First-principles data

r2SCAN run on excess carbon atom in a-Ta4N, one supercell, lowest-energy site, neighbors Ta 2.14, Ta 2.16, Ta 2.21, Ta 2.24, Ta 2.27, Ta 2.30 Å (remark: a learned potential made the glass) finished: lowest of the three C vibrational frequencies with host atoms fixed = 437 cm⁻¹, middle of the three C normal-mode frequencies in a rigid host = 607 cm⁻¹, ν_max of the three C modes (host fixed) = 689 cm⁻¹
r2SCAN run on an extra C atom in amorphous Ti47N33O20, in one cell, at the most stable site, with nearby atoms Ti 2.07, Ti 2.21, Ti 2.26, Ti 2.27, Ti 2.31, Ti 2.62 Å away (remark: a most stable site has a host atom moved to another place, and a lower one may have been missed; a learned potential made the glass) finished: lowest of the three C vibrational frequencies with host atoms fixed = 365 cm⁻¹, middle of the three C normal-mode frequencies in a rigid host = 433 cm⁻¹, ν_max of the three C modes (host fixed) = 586 cm⁻¹